{"formula": "NaGaCl3Br", "sg": "P1", "xc": "HSE06+BSE", "E_B of the lowest-lying direct exciton [eV]": 1.508, "lowest bright exciton energy [eV]": 4.150, "refractive index n at 589 nm with electron-hole interaction": 1.838}
{"formula": "SnBiS", "sg": "C2/m", "case": "external pressure of 6 GPa", "xc": "r2SCAN+rVV10", "distance from tin to the furthest atom in its first coordination sphere [angstrom]": 2.414, "volumetric strain [%]": -12.96}
{"formula": "HfV3O8", "sg": "C2/m", "xc": "DFT-r2SCAN", "mean distance d_avg of the 6 nearest atoms from the V site [angstrom]": 1.934}
{"formula": "NiAl3", "sg": "Pmmm", "case": "(001) plane strained biaxially by +1.6%", "xc": "DFT-r2SCAN", "average volume per atom [Å³ per atom]": 13.9}
{"formula": "BiAs5S2Te7", "sg": "Cm", "xc": "rVV10", "min. optical phonon freq. at Γ (imag. as negative) [cm^-1]": -54.87}
{"formula": "SrBiO3", "sg": "P21/c", "case": "[100]–[010] shear strain: +1.5%", "xc": "PET-OMat-S (machine-learned potential)", "ΔE vs. the undeformed cell [meV per atom]": 0.659, "τ [GPa]": 0.885}
{"formula": "Ag7Pb", "sg": "Fm-3m", "xc": "WC", "electronic DOS in a window of about ±0.2 eV centered on the Fermi energy [states/eV per atom]": 0.273}
{"formula": "Sn3CoNi12", "sg": "P4/mmm", "xc": "vdW-DF2", "magnetic moment per atom [μ_B/atom]": 0.27}
{"formula": "Ta5Nb4", "sg": "Fmmm", "case": "-0.75% uniaxial strain along [010]", "xc": "DFT-r2SCAN", "cell parameter a [angstrom]": 4.681, "unit-cell edge length b [angstrom]": 9.841, "c-axis length [angstrom]": 14.07, "density [g/cm3]": 13.08, "mean NN distance [angstrom]": 2.842, "shortest Ta–neighbor distance in the first coordination shell [angstrom]": 2.842}
{"formula": "Sn3GeO8", "sg": "Pmmm", "case": "(010) plane strained biaxially by +1%", "xc": "HSE06@PBE", "calculated energy gap [eV]": 2.41}
{"formula": "Mg5Pd4Ni", "sg": "P4/mmm", "xc": "DFT-PBEsol", "remark": "doubtful", "electronic DOS in a window of about ±0.2 eV centered on the Fermi energy [states/eV per atom]": 0.306}
{"formula": "LiZnCdGaSe4", "sg": "I-4", "xc": "GLLB-SC", "calculated minimum direct energy gap [eV]": 2.709}